First-principles data

ZrOSe (P213) by DD-RSH-CAM with spin-orbit coupling → theoretical lowest direct band-to-band transition energy minus band gap in DD-RSH-CAM 0.71 eV
NiAs-type ScTe, wavelength: 555, thickness: 200 by DFT (PBEsol) → CIELAB b* -1, chroma C* 5, α_sol (flat surface) 57 %, light transmittance τ_v of a layer of thickness 200 nm under daylight illumination 0.00 %, width of the energy window where the principal components of Re ε differ in sign 0.00 eV, reflectivity difference ΔR between polarisations at λ = 555 nm 2 points